Crystal, Symmetry, System, Theory, Remark, Result
monoclinic HfO2, "P21/c, monoclinic", "lutetium substituting for hafnium next to scandium substituting for hafnium, charge -1, spin 1/2, about C1 symmetry, nucleus: Hf with 7 O at 2.04 to 2.23 Å, 2.2 Å from the atom with the most spin", r2SCAN on HSE06 geometries, this charge is never the stable one, integrated spin magnetization in the atom's Voronoi volume -0.012 electrons
β-Si3N4, "P63/m, hexagonal", "magnesium substituting for silicon next to phosphorus substituting for silicon, charge +1, spin 1, about C1 symmetry, nucleus: P with 4 N at 1.57 to 1.69 Å, part of the defect, 3.58 Å from the atom with the most spin", PBEsol on HSE06 geometries, the isotropic part lacks core polarization; in a test radical the isotropic part was over 25% off the all-electron value, isotropic component of the phosphorus-31 hyperfine tensor -2.62 MHz; dipolar ³¹P hyperfine coupling T (A∥ = A_iso + 2T) 0.38 MHz
non-crystalline InGaZnO4, -, "Zn atom (bonded to 4 O; 2.96 Å from the defect) at an O vacancy holding one H (charge -1; as H on metal; the missing O was bonded to 2 Ga and 1 Zn; nearest metals Ga at 1.4 Å, Zn at 1.9 Å, Ga at 2.3 Å, Ga at 3.0 Å and Zn at 3.4 Å)", r²SCAN, "not checked against measurements; a learned potential made the glass; it may ionize in a larger cell; metals trap two of the electrons, and in HSE06 such forms are almost never as stable as charge +1; without the cell's charged background, about 0.2 eV higher per unit of positive charge; with the core hole its sign may differ", initial-state Zn 1s core-level shift (CLS) from the mean Zn binding energy in the defect-free film -0.10 eV; initial-state chemical shift of the Zn 1s XPS binding energy from the same atom's defect-free value -0.10 eV
pristine RuO2(110), -, "ordered monolayer of the thiol C6H6S (R-SH → RS* + H*, R = phenyl, H* on a surface anion), 5.1 molecules per nm², 2 per cell", BEEF-vdW on rev-vdW-DF2 geometries, "not checked against measurements; r2SCAN+rVV10's magnetism here may be an artefact; without spin, though the layer may be magnetic", "ΔE_rxn per molecule (vs uncoated surface + gas, negative if favourable) -1.27 eV"
HfZrO4, Pc, "La on Hf's site next to Ti on Hf's site, polar orthorhombic phase, Hf and Zr in alternate (001) planes, charge -1", r²SCAN, such values missed their lab check, "initial-state chemical shift of the oxygen 1s binding energy for one atom 4.2 Å from the centre of the defect, referenced to the perfect lattice -0.25 eV; initial-state chemical shift of the oxygen 1s binding energy for one atom 4.3 Å from the centre of the defect, referenced to the perfect lattice -0.37 eV"
aqueous-phase reaction CH3C(O)OOH + SiF3(Ge(GeH3)3) -> CH3COOH + SiF3(OGe(GeH3)3), -, "undissociated molecules at 1 mol/L in pure water, no explicit solvent", r2SCAN-D4/SMD//B3LYP-D4, checked against only a few measurements, free-energy change ΔG from reactants to products at 25 °C -437.4 kJ mol⁻¹
Al, "Fm-3m, cubic", "vacancy-mediated migration of gallium, on Al's site, paired with a vacancy of Al", PBEsol on r2SCAN geometries, the same calculation in r2SCAN missed its lab check on differences between solutes, diffusion activation energy at the equilibrium vacancy concentration 1.26 eV; activation energy of diffusion at a fixed vacancy concentration 0.57 eV
GaN, -, "arsenic substituting for nitrogen next to calcium substituting for gallium, charge +2, spin 1/2, about C1 symmetry, nucleus: Ga with 3 N at 1.91 to 1.93 Å and 1 As at 2.36 Å, 2.36 Å from the atom with the most spin", HSE, the isotropic part lacks core polarization, "Fermi contact term for ⁶⁹Ga -10.9 MHz; b(⁶⁹Ga) (axial hf term, A∥ = a + 2b) 11.8 MHz"
reaction Rh(CH2CHCHCH2)(Cp)* → Rh(Cp)* + CH2CHCHCH2* on Rh(111) precovered with 7.6 CO per nm², -, 1.57 nm² cell, harmonic transition-state theory on rev-vdW-DF2, "this method missed its lab check on clean surfaces' barriers; an adsorbate's ring lies on the surface, and has nearly left its metal; a lower path may have been missed; DFT didn't follow the whole path; may be too fast, as any rise to the separated fragments isn't counted", log10 of the forward rate constant in s⁻¹ at 200 °C 0.9; log10 of the forward rate constant in s⁻¹ at 300 °C 3.0; log10 of the forward rate constant in s⁻¹ at 400 °C 4.4
"HF-exposed α-quartz SiO2(0001), 9.7 F nm⁻², with 5.6 HF nm⁻² adsorbed", -, "removal of one surface atom as H2O(g), 1.44 nm² cell", r2SCAN+rVV10, "not checked against measurements; a rebuilt layer, which a real surface needn't reach; an upper bound", "removal energy at the easiest site found, with any ligands taken from the surface 1.04 eV"
substitutional fluorine impurity (F_O) in an amorphous oxide of In and Ga in the atomic ratio 3:1, -, "at an O site originally bonded to Ga at 1.81 Å, Ga at 1.99 Å, In at 2.10 Å", r²SCAN, a learned potential made the glass; not checked against measurements; one site in one model, "Fermi level, counted upwards from the conduction band minimum, at which the ion takes two electrons and parts into a neutral O vacancy and a distant ion (charge +1) 0.96 eV"
single-layer MoS2 loaded with 2.9 nm⁻² of added Cl, -, "recoil ejection of MoCl3 from the surface, kick along the outward normal to the group MoCl3 as a whole, which has 2 Mo-S bonds to the surface and whose Mo lies 2.06 Å below the highest atom, 1.40 nm² cell at 0 K", r2SCAN molecular dynamics, not checked against measurements, "outward translational energy of desorbed MoCl3S (estimated, 1.534 eV recoil) 0.04 eV; outward translational energy of desorbed MoCl3S (estimated, 1.586 eV recoil) 0.11 eV; outward translational energy of desorbed MoCl3S (estimated, 1.694 eV recoil) 0.24 eV; outward translational energy of desorbed MoCl3S (estimated, 1.934 eV recoil) 0.35 eV; outward translational energy of desorbed MoCl3S (estimated, 3.223 eV recoil) 1.46 eV; outward translational energy of desorbed MoCl3S (estimated, 5.371 eV recoil) 2.98 eV"
F-terminated Si(100)-(2×1) (one F per dimer atom), -, "etch step (*Si)2(*SiF)Si• + SF4(g) → (*Si)2(*SiF)SiF + SF3(g) (the dangling bond taking F from SF4), 1.18 nm² cell", r2SCAN+rVV10, this method missed its lab check on barriers; a structure isn't fully relaxed; semilocal DFT tends to lower or remove radicals' barriers, "overall activation energy (maximum energy rise from any state to any later state, desorption included) 0.44 eV"
amorphous SrTiO3, -, "reaction Sr-O + HCl → Sr-Cl + H-O of one molecule with one Sr-O bond, at one 2.48 Å bond picked as typical, with the attacked Sr bonded to 6 O, and the leaving O to 1 Ti and 3 Sr at angles of 99°, 110° and 149° to the bond, in the product", r2SCAN+rVV10, a learned potential made the glass; other bonds change too; the molecule falls apart with no barrier; the attacked bond doesn't fully break, partial charge of the attacked strontium from Bader analysis 1.60 e; Bader effective charge of the departing O atom -1.37 e; AIM charge on the chlorine atom from the reactant molecule -0.76 e; q_Bader(transferred H) 0.62 e
the aqueous cleavage of the Y-O bond of YCl2(H2O)-OY(OH)2(H2O) (a cluster model of Y2O3) by HF with H3O⁺, -, "3 further explicit waters, etchant at 1 mol/L, its parts already together, a path on which the metal first binds the new group", r2SCAN-D4/SMD//B3LYP-D4, "this method missed its lab check; includes the metal's uptake of water; the metal may hold too few waters; forms with a further bridge, which can be much lower, were left out", Gibbs energy of the Y–O cleavage transition state (TS2) at 25 °C measured from the reactants at infinite separation -177.6 kJ mol⁻¹; Gibbs free energy of the product complex relative to the separated reactants at 25 °C -198.3 kJ mol⁻¹
hydroxylated h-La2O3(0001) with 10.0 OH nm⁻², -, "S atom (in SH; bonded to H, and to 2 La of the surface; accepting an H bond from O) of the adsorbed product of the step OH* + H2S → SH* + H2O, coverage 0.83 per nm²", HSE06 ΔSCF on r2SCAN+rVV10 geometries, "its lab check passed, but had no case like this; one of several forms of this termination; the surface is metastable, as it has a lower form; the product may have lower forms; a little less sure, as it converged slowly", "S 2p3/2 core ionization energy (relative to the vacuum level of the surface with no adsorbate, calibrated using one experimental peak) 165.33 eV"